hydroxylated α-cristobalite SiO2(101) (single silanols, 4.9 OH/nm²), band of the O-H stretch of hydrogen-bonded OH bonded to Hf (one mode per cell) at the reacting site after the step O-Hf(C5H5)(NMe2)(OH)* + H2O → O-Hf(C5H5)(OH)2* + HNMe2 (earlier: HfCp(NMe2)3 binds at O-H and loses NMe2 as HNMe2, then H2O replaces the grafted group's NMe2 with OH, releasing HNMe2), 1.6 nm² surface cell; rev-vdW-DF2 (remark: not checked against measurements; the product may have lower forms); integrated IR absorption intensity per cell, polarised along the surface normal 67 km/mol